Simulation summary

HISS gives the (100) surface of LaCoNiAs2 [I-4m2] (6.1 Å film) a theoretical band gap Eg of 0.00 eV.
rVV10 predicts that a sheet of NbSeSI2 [P-1] (1 layer) (remark: doubtful) has a hole effective mass mh* harmonically averaged over directions of 1.575 m_0.